r2SCAN+SOC predicts that a zinc-for-aluminum substitution (ZnAl) in ordered In₀.₇₅Al₀.₂₅As₀.₅Sb₀.₅ [C2] (site fraction 1/5) has an energy of substitution of 0.73 eV. rev-vdW-DF2 gives a lithium-for-magnesium substitution (LiMg) in Mg₂Pt₉Ag [P4/mmm] (site fraction 1/4) (remark: doubtful: it includes the strain energy of another functional's geometry) an energy of substitution of 0.85 eV. r2SCAN+D3(BJ)+SOC gives a gold-for-mercury substitution (AuHg) in Na₃HgF₆ [R3] (site fraction 1/4) (remark: doubtful: it includes the strain energy of another functional's geometry) an energy of substitution of -0.61 eV. AM05 predicts that an antimony-for-sulfur substitution (SbS) (next to 6 Sr) in Sr₄PbS₅ [I4/mmm] (site fraction 1/25) (remark: doubtful: it includes the strain energy of another functional's geometry) has an energy of substitution of 4.02 eV. SCAN+rVV10 predicts that a gallium-for-copper substitution (GaCu) in Au₃Cu [Pm3̄m] (site fraction 1/8) (remark: doubtful: it includes the strain energy of another functional's geometry) has an energy of substitution of -0.07 eV. PBEsol gives Pb substituting for Ge in CaMnGe2O7 [C2] (1 in 6) an energy of substitution of 3.33 eV. PBEsol predicts that a niobium-for-tantalum substitution (NbTa) in ordered Zr₀.₅Ti₀.₅TaSi₄ [C2] (site fraction 1/6) has an energy of substitution of -0.40 eV. r2SCAN+rVV10 predicts that an iodine-for-selenium substitution (ISe) (next to 3 Mn and 1 Ti) in Mn₂TiSe₄ [P1] (site fraction 1/20) (remark: doubtful: it includes the strain energy of another functional's geometry) has an energy of substitution of 0.30 eV.